{"formula": "antifluorite Mg₂Si", "case": "(001)-plane biaxial strain: +2%", "xc": "LC-ωPBE", "theoretical band gap [eV]": 4.19, "measured": "unstrained Mg2Si (cubic, Fm-3m): band gap = 0.77 eV"}
{"formula": "NbWSe₄", "sg": "Cm", "case": "keeping the NbWTe₄ lattice", "xc": "r2SCAN", "theoretical band gap [eV]": 0.00}
{"formula": "ZnSiO3", "sg": "Ibam", "xc": "r2SCAN-L", "theoretical band gap [eV]": 3.67}
{"formula": "ordered CdSe₀.₅Te₀.₅", "sg": "R3m", "case": "ε_[0001] = +2%, uniaxial", "xc": "HSE06", "theoretical band gap [eV]": 0.96}